Computed values

TiIrRhIn (No. 119) by PET-OMat-S (machine-learned potential) => lowest zone-center optical phonon frequency (negative if imaginary) 129.9 cm⁻¹
CuGaAl (No. 107) by DFT (PBEsol) => lowest zone-center optical phonon frequency (negative if imaginary) 88.75 cm⁻¹
K2NiF4-type Ba₂ZrO₄, [100] axis strained uniaxially by -1% by DFT (PBEsol) => lowest zone-center optical phonon frequency (negative if imaginary) 79.33 cm⁻¹
ordered BeCd₀.₂₅Zn₀.₇₅Se₂ (No. 156) by r2SCAN meta-GGA => lowest zone-center optical phonon frequency (negative if imaginary) 27.25 cm⁻¹, direction-averaged lattice contribution to the thermal conductivity at 300 K 10.27 W/m·K, in-plane (⊥ c) lattice thermal conductivity at 300 K 12.44 W/m·K, κ_ph ∥ c at 300 K 5.923 W/m·K, orientation-averaged phonon thermal conductivity at 300 K for isotopically pure material 10.96 W/m·K
PdPtNi₂GeSi (No. 99), [110] axis strained uniaxially by -1.6% by DFT (PBEsol) => lowest zone-center optical phonon frequency (negative if imaginary) 91.76 cm⁻¹
TaWNbRu (No. 216) by DFT-LDA => lowest zone-center optical phonon frequency (negative if imaginary) 148.8 cm⁻¹
vacancy-ordered double perovskite Rb₂SnCl₆, [001] axis strained uniaxially by -2% by r2SCAN+D3(BJ) => lowest zone-center optical phonon frequency (negative if imaginary) 30.33 cm⁻¹, average high-frequency dielectric constant 2.828, mean long-wavelength refractive index 1.682, signed birefringence (n_ε − n_ω) 0.001; vs lab value: unstrained Rb2SnCl6 (Fm-3m): refractive index = 1.658 (at 589 nm)
HfBi₂ (No. 129) by r2SCAN meta-GGA => lowest zone-center optical phonon frequency (negative if imaginary) 48.33 cm⁻¹